According to TM, Au7Si [Fm-3m] has a V/N of 16.9 Å^3/atom.
According to r2SCAN-L, tetragonal SrLiO2 [P4/mmm] (on the lattice of SrAgO2) has a D(E) averaged from about 0.2 eV below to about 0.2 eV above EF of 1.288 states/eV per atom and a mean magnitude of the group velocity on the Fermi surface of 1.704 10⁵ m/s.
At the HSE06 level, cubic La4O [Pm-3m] (remark: doubtful) shows a D(E) averaged from about 0.2 eV below to about 0.2 eV above EF of 0.822 states/eV per atom.
At the PET-OMAD-S (machine-learned potential) level, In4Sb3P [P-43m] shows a B0 of 47 GPa.
At the HSE06 level, monoclinic Rb3Ag2AuCl6 [C2/m] shows a calculated minimum direct energy gap of 4.867 eV, a Hill-averaged shear modulus GH of 1.46 GPa, an isotropic Young's modulus in the Voigt–Reuss–Hill (VRH) scheme of 4.15 GPa, a Poisson's ratio (Voigt–Reuss–Hill average) of 0.419, a polycrystalline longitudinal elastic wave velocity vl of 1.944 km/s and a vt (polycrystal) of 0.725 km/s.
At the PBEsol level, monoclinic Ga3AlSeTe5 [Cm] shows an electron effective mass of 0.15 m_e.
According to r2SCAN, tetragonal Zr2Ti2GeSi [P4mm] (-1% biaxial strain in the (001) plane) has a lowest zone-center optical phonon frequency (negative if imaginary) of 136.1 cm⁻¹.
At the HSE06 level, trigonal MgAu2ZnAl [P3m1] (remark: without LO-TO splitting) shows a highest Γ-point phonon frequency of 307 cm⁻¹.
At the MACE-MPA-0 (machine-learned potential) level, Pb4Cd2Se5Te [P-3m1] shows a B0 of 45 GPa.
At the r2SCAN-L level, cubic Na3BiS4 [I-43m] shows a directionally averaged hole effective mass (harmonic mean) of 1.046 m_e.
At the r2SCAN level, orthorhombic Li2MgCdBiSb [Pmm2] shows a directionally averaged hole effective mass (harmonic mean) of 0.143 m_e.
According to mBEEF, tetragonal BaMoRuAs2 [I-4m2] has an enthalpy of formation of -0.60 eV/atom.
According to HSE06, trigonal BaCa2Bi2 [P-3m1] has a V/N of 40.8 Å^3/atom.
At the rSCAN level, Ga3Al [Pm-3m] shows a calculated bandgap energy of 0.00 eV.
According to HLE16, HfSnO4 [Pnc2] has a calculated bandgap energy of 3.51 eV.
At the r2SCAN level, trigonal Sn2SiC [P3m1] (+1% uniaxial strain along [0001]) shows a calculated bandgap energy of 0.00 eV.
According to BLYP, rhombohedral MgSnTe2 [R-3m] (at 1 GPa) has a D(E) averaged from about 0.2 eV below to about 0.2 eV above EF of 0.023 states/eV per atom.
According to revTPSS, tetragonal PdNi2Al [P4/mmm] has a net spin moment of 0.18 μ_B/atom.
According to SevenNet-l3i5 (machine-learned potential), Lu3CuO6 [P-1] has a lowest zone-center optical phonon frequency (negative if imaginary) of 88.90 cm⁻¹.
At the HISS level, tetragonal ZrCoNiSi2 [I-4m2] (-1% uniaxial strain along [001]) shows a D(E) averaged from about 0.2 eV below to about 0.2 eV above EF of 0.225 states/eV per atom, a spin polarisation in the vicinity of the Fermi level of 16.39 %, a largest atomic spin magnetic moment of 1.605 Bohr magnetons, an energy relative to the unstrained structure of 0.899 meV/atom and an axial stress under uniaxial loading (tensile positive) of -2.196 GPa.
At the PBEsol level, hexagonal barium monoxide (BaO) [P6_3/mmc] (started as wurtzite) shows a V/N of 24.1 Å^3/atom.
According to AM05, orthorhombic CaMg2La [Immm] has a D(E) averaged from about 0.4 eV below to about 0.4 eV above EF of 0.910 states/eV per atom.
According to r2SCAN+D4, trigonal Cd3Mg3S5Te [P3m1] has a directionally averaged hole effective mass (harmonic mean) of 0.347 m_e.
At the r2SCAN level, rhombohedral Ca4MgSe5 [R-3m] shows a V/N of 24.9 Å^3/atom.